Calculated properties

Compound  Case  Functional  Remark  Calculated mean energy of the minority-spin W d level in the gap (above the valence band edge) [eV]  Calculated bottom of the minority-spin W d level in the gap (above the valence band edge) [eV]  Calculated top of the minority-spin W d level in the gap (above the valence band edge) [eV]  Filling of the minority-spin W d level in the gap [%]  Share on W of the minority-spin W d level in the gap [%]
W_Zn-doped MgZnO2 (Pmc21) at 6.25% site fraction, 1.3×10²¹ W/cm³  ordered alloy, periodic array of neutral dopants, at the undoped r2SCAN lattice, site symmetry 1, no spin-orbit coupling  HSE06 on r2SCAN geometries  not checked against measurements; another form is close in energy, and other methods may prefer it  2.80  2.78  2.85  100  26